1. Σ15 (5-12)[11-2] symmetric tilt grain boundary in CsCl-type IrAl: r2SCAN + Landauer transport (remark: this method missed its lab check on pure metals' clean boundaries; may not be converged) resistance-area product 6.17 fΩ m², mean electron reflectivity 65.9 %, area-normalised Landauer conductance, G/A 0.1068 ×10¹⁵ S/m²